formula; system; method; bond length C-W (at the defect) [Å]
m-hafnia; W-for-Hf substitution adjacent to a C-for-O substitution (W_Hf–C_O), charge state 0, 3-fold coordinated O site, C1 symmetry; PBEsol at r2SCAN's lattice; 1.786